{"formula": "Hg3GeF6", "sg": "#10", "xc": "rev-vdW-DF2", "net magnetic moment μ [μB per atom]": 0.00}
{"formula": "Ag2BaAs2", "sg": "#139", "xc": "r2SCAN+rVV10", "net magnetic moment μ [μB per atom]": 0.00}
{"formula": "Na2Li2SrP2", "sg": "R-3m", "xc": "r2SCAN+rVV10", "net magnetic moment μ [μB per atom]": 0.00}
{"formula": "SnAl2CdSb4", "sg": "#121", "xc": "r2SCAN+rVV10", "net magnetic moment μ [μB per atom]": 0.00}
{"formula": "TlCa2Ge2", "sg": "#127", "xc": "r2SCAN", "net magnetic moment μ [μB per atom]": 0.00}
{"formula": "YAG (Al5Y3O12)", "xc": "r2SCAN", "net magnetic moment μ [μB per atom]": 0.00}
{"formula": "V3BC2", "sg": "#63", "xc": "r2SCAN", "net magnetic moment μ [μB per atom]": 0.00}
{"formula": "InTi3C2", "sg": "#160", "xc": "PBEsol", "net magnetic moment μ [μB per atom]": 0.00}
{"formula": "Zn4TeBr6", "sg": "F-43m", "xc": "r2SCAN", "net magnetic moment μ [μB per atom]": 0.00}
{"formula": "Be2LiBS4", "sg": "#31", "xc": "PBEsol", "net magnetic moment μ [μB per atom]": 0.00}
{"formula": "GeNbS4", "sg": "P-3m1", "xc": "r2SCAN", "net magnetic moment μ [μB per atom]": 0.00}
{"formula": "BiTeBr", "sg": "#156", "xc": "vdW-DF3-opt2", "net magnetic moment μ [μB per atom]": 0.00}
{"formula": "CeLi8O6", "sg": "#148", "xc": "r2SCAN", "net magnetic moment μ [μB per atom]": 0.00}
{"formula": "Ga2Cu3Li", "sg": "#164", "xc": "r2SCAN", "net magnetic moment μ [μB per atom]": 0.00}
{"formula": "RbSn2I2F", "sg": "P-3m1", "xc": "r2SCAN+rVV10", "net magnetic moment μ [μB per atom]": 0.00}
{"formula": "Be2Os(CN)6", "sg": "P1", "xc": "r2SCAN+rVV10", "net magnetic moment μ [μB per atom]": 0.00}
{"formula": "WSBr4", "sg": "#79", "xc": "r2SCAN+D4", "net magnetic moment μ [μB per atom]": 0.00}
{"formula": "Ba2GeP2", "sg": "#14", "xc": "r2SCAN+rVV10", "net magnetic moment μ [μB per atom]": 0.00}
{"formula": "SiOHF3", "sg": "#20", "xc": "r2SCAN+rVV10", "net magnetic moment μ [μB per atom]": 0.00}
{"formula": "MgNa2GeO4", "sg": "#82", "xc": "PBEsol", "net magnetic moment μ [μB per atom]": 0.00}
{"formula": "Nb2Hg2O6Se", "sg": "#122", "xc": "r2SCAN", "net magnetic moment μ [μB per atom]": 0.00}
{"formula": "W4K2O13", "sg": "#168", "xc": "r2SCAN", "net magnetic moment μ [μB per atom]": 0.00}
{"formula": "PbIBr", "sg": "P3m1", "xc": "rev-vdW-DF2", "net magnetic moment μ [μB per atom]": 0.00}
{"formula": "Nb6Ni16Ge7", "sg": "Fm-3m", "xc": "r2SCAN", "net magnetic moment μ [μB per atom]": 0.00}